DFT results

A Ta substitutional on Hf (Ta_Hf) in tetragonal HfBaN2 (space group P4/nmm) (substituted fraction x = 1/8) was studied in LDA (remark: doubtful: it includes the strain energy of another functional's geometry), where its substitutional energy equals 1.32 eV.

Within r2SCAN+SOC, a Ti substitutional on vanadium (Ti_V) in triclinic V2NiS4 (space group P-1) (substituted fraction x = 1/10) (remark: doubtful: it includes the strain energy of another functional's geometry) is found to have a substitutional energy of -1.05 eV.

Within r2SCAN+rVV10, Mg substituting for In in InGa2As3 (space group C2221) (1 in 4) is found to have a substitutional energy of 0.17 eV.

A Mn substitutional on Ti (Mn_Ti) in cubic CoCrTi2 (space group Fm-3m) (substituted fraction x = 1/16) was studied in PBEsol, where its substitutional energy equals 0.27 eV.

Within PBEsol, Au substituting for Rh in Hf2RhAl3 (space group R-3m) (1 in 4) is found to have a substitutional energy of 0.70 eV.

A Ge substitutional on P (Ge_P) (site 2 of 2) in monoclinic lithium titanium pyrophosphate (space group P21) (substituted fraction x = 1/8) was studied in PBEsol, where its substitutional energy equals 1.06 eV.

Within r2SCAN, Ga substituting for V in MgVO3 (space group Cmcm) (1 in 6) is found to have a substitutional energy of 3.13 eV.

Within revTPSS, an Au substitutional on Cd (Au_Cd) in tetragonal cadmium diarsenide (space group I4122) (substituted fraction x = 1/8) (remark: doubtful: it includes the strain energy of another functional's geometry) is found to have a substitutional energy of 1.05 eV.

Within r2SCAN+D3(BJ)-ATM, a Br substitutional on Se (Br_Se) in monoclinic In2CuS2Se2 (space group C2) (substituted fraction x = 1/10) is found to have a substitutional energy of -1.12 eV.

Na on a lattice site (Na_Mo) in body-centered cubic molybdenum (substituted fraction x = 1/32) was studied in HSE06 (remark: doubtful), where its substitutional energy equals 3.70 eV.

A Pb substitutional on Sn (Pb_Sn) in tetragonal SnTiK2O6 (space group P4mm) (substituted fraction x = 1/4) was studied in r2SCAN, where its substitutional energy equals 2.60 eV.

A Na substitutional on Li (Na_Li) in orthorhombic lithium permanganate (space group Cmcm) (substituted fraction x = 1/8) was studied in r2SCAN, where its substitutional energy equals 0.27 eV.